DFT results

We ran hybrid DFT (HSE06) on C on Si's site near the interface of SiO2 on the polar faces of 4H-SiC (model 3) (3.8 Å into the 4H-SiC from interface 2, the C face, (000-1), of 4H-SiC against SiO2, at a site bonded to 4 C) (remark: one site in one model; shallow levels aren't counted) and found that its charge state stable throughout the bandgap of 4H-SiC is 0.00 e.
We ran r2SCAN on HSE06 geometries on the Hf–Al complex (HfSi–AlSi) in alpha-quartz SiO2 (space group P3221, no. 154) (charge 0, spin 1/2, about C1 symmetry, nucleus: O with 1 Si at 1.62 Å and 1 Al at 1.73 Å, 2.38 Å from the atom with the most spin) (remark: HSE06, which gave the structure, may spread the hole too far) and found that its CQ(¹⁷O) is 3.98 MHz and its N↑ − N↓ in the atom's Voronoi cell is 0.293 electrons.
We ran optB88-vdW on rev-vdW-DF2 geometries on an ordered monolayer of the sulfonic acid C6H6O3S (R-SO3H → RSO3* + ½ H2, R = phenyl) on bare Cu(100) (3.94 molecules per nm², 2 per cell) (remark: not checked against measurements) and found that its ΔE_rxn per molecule (vs uncoated surface + gas, negative if favourable) is -1.91 eV.
We ran r2SCAN with HSE06 band edges on Co replacing Al (CoAl) in tetragonal ordered In0.5Al0.5P (space group P-4m2, no. 115) (remark: this method missed its lab check on levels) and found that its zero-phonon line for electron capture in charge state 0 is 1.74 eV, its lattice reorganization energy λ (e⁻ capture, initial q = 0) is 0.18 eV, its average vibrational quantum for electron capture by a centre of charge 0 is 34 meV, its lower bound on the HR factor for electron capture at charge 0 is 5.4, its classical activation energy for non-radiative electron capture by a centre of charge 0 is 3.37 eV and its 300 K emission peak width (FWHM) for capture of a CBM electron by the 0 charge state is 0.24 eV.
When the etch step (*Ge)3GeCl + Cl2(g) → (*Ge)2GeCl2 + *GeCl (Cl2 breaking the Ge-Ge back bond) on Ge(111):H (1 H per top Ge) (1.25 nm² cell) is calculated with RPBE//r2SCAN+rVV10 (remark: r2SCAN+rVV10 missed its lab check on barriers; a ligand bridges two atoms, which the equation doesn't show; a lower path may exist; other bonds change too), the reverse activation barrier is 0.89 eV.
When a technetium dopant on a gallium site in monoclinic gallium oxide (charge +2, spin 1, on the Ga site with 6 O at a mean 2.00 Å, about C1 symmetry, nucleus: Ga with 6 O at 1.91 to 2.16 Å, 3.14 Å from the atom with the most spin) is calculated with hybrid DFT (HSE06) (remark: the isotropic part lacks core polarization), the A_iso(⁶⁹Ga) is 42.3 MHz and the anisotropic part (A∥ − a_iso)/2 of the ⁶⁹Ga hyperfine interaction is 1.89 MHz.
When the band of the wag of H bonded to Hf and Si (mixed with the bend of OH bonded to two Hf; the lower in wavenumber of 2 such; one mode per cell) at the reacting site after the step O-H* + SiH3(NSi2H6) → O-SiH3* + disilazane on hydroxylated monoclinic HfO2(-111), with 2.3 terminal OH and 2.3 bridging OH per nm² (1.3 nm² cell) is calculated with rev-vdW-DF2 (remark: such values missed their lab check in r2SCAN+rVV10; the product may have lower forms), the harmonic wavenumber is 815 cm^-1.
When the reaction CH3CH2I* → C2H5* + I* on Ru(0001) precovered with 1.3 COD per nm² (1.59 nm² cell, cod: 1,5-cyclooctadiene) is calculated with harmonic transition-state theory on rev-vdW-DF2 (remark: this method missed its lab check on clean surfaces' barriers; any barrier to entering the layer is left out; further bonds break past the saddle), the log10 γ (reaction probability per gas-phase collision with the surface, no blocking by the layer, 300 °C) is 0.0.
We ran HSE06 ΔSCF on r2SCAN+rVV10 geometries on a surface Ti atom (bonded to 5 O, and to O of the adsorbate; 0.7 Å below the adsorbate-free surface's top heavy atom) beside intact adsorbed EtCOOH on TiO2(101) (anatase, clean surface) (coverage 0.86 per nm²) (remark: less sure for a transition metal in a compound) and found that its titanium 2p3/2 core-electron binding energy shift (ΔCEBE) from the same level in the substrate is 0.13 eV.
We ran r2SCAN+rVV10//rev-vdW-DF2 on the reaction HCHO* → CH2* + O* on Ir(111) precovered with 1.9 (EtCp) per nm² (1.61 nm² cell) (remark: the same calculation in rev-vdW-DF2 missed its lab check on clean surfaces' barriers; the clean surface's cell may differ in width) and found that its transition-state destabilization relative to the clean surface, both energies referenced to the gas (positive = less stable) is 0.05 eV.
When an Al atom (bonded to 5 O at 1.74 to 2.06 Å; 3.5 Å from the defect's centre; 2.1 Å into the amorphous Al2O3 from the interface) at an O vacancy with added S (charge +4; 1.3 Å into the amorphous In3GaZn2O8 from the interface) in a stack of a-Al2O3 on a-In3GaZn2O8 is calculated with hybrid DFT (HSE06) (remark: one small model of the interface; includes a wider rearrangement of the stack; atoms move off their sites; the passivant doesn't stay bonded at the defect), the q_Al (IAO, ground state) is 1.35 e.
When the Si-Si bond-breaking attack of HF2⁻(aq) on the SiH2(SiH3)-SiH3 cluster model of silicon (no further explicit waters, etchant at 1 mol/L, associative path) is calculated with LC-ωPBE-D3(BJ)/SMD//B3LYP-D4 (remark: this method missed its lab check; with so few waters the separated reactants lie too high, so the etchant seems too reactive), the G_rel of the reactant complex (RC) at 25 °C, with the infinitely separated reactants set to zero is 29.5 kJ mol⁻¹, the ΔG‡(TS1) vs. separated reactants (Si–F formation, 25 °C) is 87.0 kJ mol⁻¹, the Gibbs free energy at 25 °C of adduct intermediate Int1 referenced to the infinitely separated reactants is 62.2 kJ mol⁻¹, the Gibbs free energy of the second intermediate (bond cleaved, new group on the central atom) relative to the separated reactants at 25 °C is 95.6 kJ mol⁻¹ and the relative Gibbs energy of the post-reaction complex (25 °C, separated reactants as zero) is -59.4 kJ mol⁻¹.